First-principles data

Q: What does r²SCAN ΔSCF on r²SCAN+rVV10 geometries give for a C atom (in C5H2F6O2; bonded to H and 2 C) of reacted hexafluoroacetylacetone (enol) (turned into C6H5F6O2 (with CH3 from the slab, on Si)) on α-cristobalite SiO₂(101) surface with 2.4 OSi(CH3)3 and 2.4 OH groups per nm² (areal coverage of 0.61 per square nanometer) (remark: its lab check passed, but had no case like this; one of several forms of this termination; other products may be lower)?
A: The C 1s BE (vs. E_vac of the adsorbate-free surface, one-point calibration to experiment) is 289.56 eV.

Task: estimate the PBE0-D3(BJ)//ωB97X-D3(BJ) result for F⁺ ejection from gaseous CHF=CH under electron impact (products: C₂H₂ + F⁺ + 2 e⁻) (parent molecule: 2-fluorovinyl radical) (remark: not checked against measurements).
Answer: 0 K thermochemical limit for the reaction 19.62 eV

Q: What does LDA give for a rutile TiO₂ supercell (8 formula units) containing 1 interstitial H plus 1 Al substituting for Ti (lowest-energy site configuration examined, film of (110) orientation biaxially strained to -2%, P1 space group, axes as in ideal rutile with b ≥ a, single domain at 0 K with the cell held fixed) (remark: the same calculation in r2SCAN+rVV10 missed its lab check; the cell is polar, so this may be a frozen ferroelectric's response; undoped rutile TiO2 comes out much too soft)?
A: The relative permittivity normal to the film between −1 and +1 MV/cm is 72.7, the change in out-of-plane polarization from 0 to 1 MV/cm, for the stiffer sign of the field is 5.42 μC/cm2 and the out-of-plane energy storage density at 1 MV/cm (stiffer polarity) is 2.61 J/cm³.

Q: What does r2SCAN give for O_i in low-density a-InGaZnO₄ (ρ = 5.24 g/cm³) (site giving a peroxo group in the 0 state, bound through one O to two In at 2.14 and 2.15 Å and through the other to Zn at 2.04 Å and In at 2.28 Å, EF at the CB edge, μ_O taken from ½O₂) (remark: a learned potential made the glass; not checked against measurements, and a related check on crystals missed; a single hole may be bound too weakly; one site in one model)?
A: The E_form, charge state -1 is -0.04 eV.

Q: What does r²SCAN+rVV10 give for a freestanding (100)-oriented tetragonal HfO₂ (P42/nmc) thin film with a thickness of 10 cation layers (indexed with a = 3.6 Å, b = 3.6 Å, c = 5.2 Å, no adsorbates) (remark: not checked against measurements; it may have no barrier to the lower form; only metastable)?
A: The surface stress σs parallel to the 5.16 Å side of the cell (+ tensile, − compressive) is 1.77 N/m, the in-plane surface stress normal to the 5.16 Å lattice vector (positive = tensile) is 9.71 N/m and the absolute off-diagonal component of the surface stress tensor, with one axis along the 5.16 Å cell edge is 0.10 N/m.

Q: What does HSE06 ΔSCF on r²SCAN geometries give for the F–Zn complex (F(O)–Zn(Al)) in α-Al₂O₃ [R-3c] (charge 0, atom: Al with 5 O at 1.84 to 1.95 Å and 1 F at 1.89 Å, 1.9 Å from the defect) (remark: such values missed their lab check, which had only other elements)?
A: The Al 2p binding energy shift with respect to the pristine bulk is 0.43 eV.

Q: What does HSE06 give for V_O with 2 added H near the m-HfO₂(001)/a-SiO₂ interface (located in the monoclinic-phase HfO₂, 0.5 Å off interface #2) (remark: one site in one model; includes a wider rearrangement of the stack; not checked against measurements)?
A: The binding energy (positive if bound) relative to 2 separate atoms of interstitial H 3.2 Å into the amorphous SiO2 (Fermi level at the CBM of monoclinic HfO2) is 1.48 eV.

Q: What does rev-vdW-DF2//r²SCAN+rVV10 give for the etch step (*Si)2(*SiH)SiH + F2(g) → (*Si)2(*SiH)SiF + HF(g) (F2 replacing H) on Si(100)-(2×1), with one H on each dimer atom (1.18 nm² cell) (remark: not checked against measurements)?
A: The energy change of reaction, separated reactants to products after desorption is -6.41 eV, the reaction energy to the adsorbed products, referenced to the separated reactants, excluding desorption is -6.75 eV and the energy change on desorption of the gaseous product is 0.34 eV.

Q: What does DD-r²SCAN give for Mn on Ti's site in anatase TiO2 [I41/amd] (in its lowest form at each charge) (remark: not checked against measurements)?
A: The E(2-/1-) - E_VBM is 3.35 eV, the linear pressure coefficient of ε(-1/-2) − E_VBM is 36 meV/GPa and the linear pressure coefficient of E_CBM − ε(-1/-2) is -38 meV/GPa.

Task: estimate the optB88-vdW//rev-vdW-DF2 result for CH₂CO* + O* → CHCO* + OH* on Mo(110) (remark: the same calculation in rev-vdW-DF2 missed its lab check).
Answer: Ea relative to separately adsorbed reactants 1.62 eV

Task: estimate the r²SCAN+rVV10 result for polar orthorhombic (Pca21) HfO₂ with Al on 12.5% of the cation sites and compensating vacancies on 3.12% of the O sites (zero pressure, single Hf₂₈Al₄O₆₂ SQS realization, uniform (no nucleation or domain walls) switching via Pbcm with through-plane O displacement past the cations) (remark: not checked against measurements; a more distorted form of the stress-free polar phase is lower).
Answer: activation barrier for ferroelectric switching 178.2 meV per formula unit, energy offset of the reversed-polarization state from the starting state, without dopant migration 16.1 meV per formula unit and Psp (half the switching charge along c) 83.2 μC/cm2

Task: estimate the r²SCAN+rVV10 result for SF₆(ads) on clean W(110) (coverage 0.88 per nm², reacted: split into SF (on W) and 5 × F (on W), 5 S-F bonds opened) (remark: this method missed its lab check; other products may be lower).
Answer: reactive adsorption energy relative to the gas-phase molecule (negative = exothermic) -11.84 eV

Q: What does PBE0-D3(BJ) give for the gas-phase reaction cyclo[C(CH3)(SiCl3)CHCHCHCH] → MeCp + SiCl3 (remark: not checked against measurements)?
A: The ΔH_rxn at 298 K is 280.2 kJ mol⁻¹ and the reaction entropy ΔS at T = 298 K and p = 1 bar is 205 J/(mol K).

Task: estimate the HSE06 result for H_i at the SiO₂/GaN interface for both polarities of GaN (3.6 Å into the amorphous SiO2 from interface 2, the N face, (000-1), of GaN against SiO2, bonded to 1 O at charge +1, bonded to 1 Ga at charge -1, Fermi level at the VBM of GaN, against H2 molecules) (remark: one site in one model; not checked against measurements).
Answer: E_form(q = +1) -2.87 eV

Task: estimate the r²SCAN+rVV10 result for the reaction Si-O + HBr → Si-Br + H-O of one molecule with one Si-O bond in PSG with a 1:8 P:Si atomic ratio (modeled as Si₃₂P₄O₇₄) (at the saddle point, for one site chosen for a low-lying TS (bond length 1.63 Å, attacked Si neighbors: 4 O, leaving O neighbors: 2 Si, Si–O–Si angle: 126°)) (remark: the glass is a bond-switching model; the attacked bond doesn't fully break).
Answer: net atomic charge on the attacked Si (Bader) 3.22 e, Bader charge q(O) of the leaving atom -1.55 e, atoms-in-molecules (AIM) net charge of the molecule's bromine -0.63 e and net Bader charge on the transferring H 0.61 e

Task: estimate the LAK on r²SCAN geometries result for an O atom (bonded to 4 In at 2.10 to 2.30 Å) in amorphous oxide with a metal composition of In:Ga:Zn = 3:1:2 (pristine, quenched model 2) (remark: such values missed their lab check; a learned potential made the glass).
Answer: C_Q(¹⁷O) 1.57 MHz

Task: estimate the transition-state theory on r²SCAN+rVV10 result for the reaction MoO2Cl2 → MoO2Cl* + Cl* at a full inhibitor layer of butanal (bound by butanal → C4H7O* + H*; 3.8 per nm²), less one molecule per cell, on clean C54-TiSi₂(001) surface (supercell area 1.57 nm², p_gas = 10 Pa) (remark: not checked against measurements; an unconfirmed saddle; the inhibitors move aside, over an unknown barrier; the slab has a lower form; with estimated vibrations).
Answer: activation energy for reaction out of the adsorbed state from the Arrhenius equation at 400 °C 0.95 eV, log10(A / s⁻¹) for the reaction from the adsorbed state at 400 °C 13.2, log k (base 10, k in s⁻¹) for the surface reaction from the adsorbed state at 400 °C 6.1 and base-10 logarithm of the per-site forward rate in s⁻¹ at 400 °C, assuming no reverse reaction 4.2

Task: estimate the r2SCAN result for H_i defect in amorphous In-Zn oxide, cation ratio In:Zn = 1:1 (defect charge -1, H lying 2.36 Å from the closest O and bound to Zn at 1.64 Å and to In at 2.09 and 2.31 Å) (remark: a learned potential made the glass; this method's wavenumbers just missed their lab check).
Answer: wavenumber of the stiffest harmonic H mode 1487 cm^-1 and net charge on H by Bader partitioning -0.44 e

Task: estimate the transition-state theory on ωB97M-V//PBE0-D3(BJ) result for the gas-phase reaction Ge(NMe2)4 + HF → GeF(NMe2)3 + HNMe2 (remark: not checked against measurements; the reactants first form a complex; the barrier from the reactants' complex may be much higher).
Answer: log10 k_eff (s⁻¹) per molecule at 100 Pa co-reactant pressure and 200 °C 2.9, log10 k_eff (s⁻¹) per molecule at 100 Pa co-reactant pressure and 300 °C 2.9 and log10 k_eff (s⁻¹) per molecule at 100 Pa co-reactant pressure and 400 °C 2.9

Task: estimate the HSE06 result for H_i defect in amorphous In-Zn oxide, cation ratio In:Zn = 5:1 (EF = EC, 28 sampled sites capable of trapping electrons) (remark: a learned potential made the glass).
Answer: fraction of sites where charge state +1 has the lowest formation energy 100 %

Task: estimate the a collision-limit estimate on ωB97M(2)//PBE0-D3(BJ) result for the gas-phase reaction [Sc(NH2)3]2 → 2 Sc(NH2)3 (remark: not checked against measurements).
Answer: upper bound on log10(k∞/s⁻¹) at 200 °C -11.0, upper bound on log10(k∞/s⁻¹) at 300 °C -5.9 and upper bound on log10(k∞/s⁻¹) at 400 °C -2.3

Task: estimate the binary-encounter-Bethe (BEB) theory on Hartree-Fock orbitals with an ωB97M-V threshold result for gaseous OsO3 (name: osmium trioxide) (remark: not checked against measurements; Hartree-Fock's electronic state may differ from DFT's).
Answer: 12 eV total electron ionisation (EI) cross-section 0.0276 Å², 15 eV total electron ionisation (EI) cross-section 0.293 Å², 20 eV total electron ionisation (EI) cross-section 1.46 Å², 30 eV total electron ionisation (EI) cross-section 3.88 Å², 50 eV total electron ionisation (EI) cross-section 6.27 Å² and 70 eV total electron ionisation (EI) cross-section 7.14 Å²

Task: estimate the rev-vdW-DF2 result for iodine transfer from adsorbed SiClI to the Si-terminated TiSi(210) surface (b < c < a setting) to form adsorbed SiCl (remark: this method missed its lab check).
Answer: activation energy from the adsorbed reactant 0.12 eV

Q: What does a collision-limit estimate on PBE0-D3(BJ) give for the gas-phase reaction Mg(Me-amd)2 → Mg(Me-amd) + Me-amd (Me-amd: N,N'-dimethylacetamidinato) (remark: not checked against measurements)?
A: The upper bound on log10(k∞/s⁻¹) at 200 °C is -25.2, the upper bound on log10(k∞/s⁻¹) at 300 °C is -17.3 and the upper bound on log10(k∞/s⁻¹) at 400 °C is -11.7.